Calculated properties

K2AuI3Br2 [P-1, No. 2]
functional: hybrid DFT (HSE06)
ΔE_mix vs. C2/m K2AuI5 and C2/m K2AuBr5: 3.056 meV/atom